1. BaCd2P2 (space group P-3m1), -0.5% biaxial strain in the (11-20) plane: DFT (PBE) (remark: doubtful) me* 0.15 m0
2. trigonal ordered In₀.₂₅Ga₀.₇₅Se₀.₅S₀.₅ (space group P3m1), +1.2% isotropic strain within the (10-10) plane: PBE+D3(BJ) me* 0.15 m0
3. cubic ordered SrZr₀.₅Ti₀.₅O₃ (space group Fm-3m), +2% isotropic strain within the (111) plane: DFT (r2SCAN) me* 0.63 m0
4. ZrTiO4 (space group P21/m): DFT (PBE) me* 1.28 m0